- a-SiO₂ terminated by OH at an areal density of 4.1 nm⁻², band of the O-H stretch of weakly hydrogen-bonded OH bonded to Si (one mode per cell) at the reacting site after the step O-H* + O-Hf(NEtMe)3* → (O)2Hf(NEtMe)2* + HNEtMe (earlier: Hf(NEtMe)4 binds at O-H and loses NEtMe as HNEtMe), simulation cell of 1.5 nm²: r2SCAN+rVV10 (remark: one small patch, and a learned potential made the glass; the product may have lower forms) mean internuclear distance r of the bonds taking part in the stretch 0.965 Å, longitudinal interatomic force constant (Cartesian IFC) of the bond 48.3 eV/Å², d(H···O) 2.51 Å